Calculated properties

HISS predicts that the (100) surface of stannite CuZn2InS4 (I-42m) (10.8 Å film) (remark: doubtful: it includes the strain energy of another functional's geometry) has a surface energy σ of 1.10 J/m^2.
DFT (PBEsol) gives the (100) surface of Al2GaIn3N6 (#5) (9.9-Å-thick slab) a surface energy σ of 1.83 J/m^2.
r2SCAN meta-GGA gives the (010) surface of PdHfSi2 (#26) (7.0-Å-thick slab) a surface energy σ of 2.56 J/m^2.
r2SCAN meta-GGA predicts that the (001) surface of Pt2Pd5 (C2/m) (6.1 Å film) has a surface energy σ of 1.82 J/m^2.
MACE-MPA-0 (machine-learned potential) predicts that the (0001) surface of W3Nb4 (#166) (19.4-Å-thick slab) has a surface energy σ of 3.28 J/m^2.
HSE03 predicts that the (0001) surface of americium(III) chloride (#176) (4.1-Å-thick slab) (remark: doubtful: it includes the strain energy of another functional's geometry) has a surface energy σ of -0.06 J/m^2.
DFT (PBEsol) gives the (11-20) surface of lutetium scandate (#194) (3.5-Å-thick slab) a surface energy σ of 1.13 J/m^2.
r2SCAN+D3(BJ) gives the (100) surface of AuAsO4 (#82) (15.1-Å-thick slab) a surface energy σ of 0.60 J/m^2.
PET-MAD-S 1.6 (machine-learned potential) predicts that the (010) surface of SnRhY2 (#11) (7.7-Å-thick slab) has a surface energy σ of 1.25 J/m^2.
PET-OMAD-S (machine-learned potential) predicts that the (11-20) surface of HgGaSbTe (R3m) (11.1 Å film) has a surface energy σ of 0.29 J/m^2.
r2SCAN+SOC predicts that the (10-10) surface of MoTa5 (#164) (8.0-Å-thick slab) (remark: doubtful: it includes the strain energy of another functional's geometry) has a surface energy σ of 3.08 J/m^2.
PET-OMat-S (machine-learned potential) gives the (100) surface of Al2Ga2Ca (#129) (6.4-Å-thick slab) a surface energy σ of 0.69 J/m^2.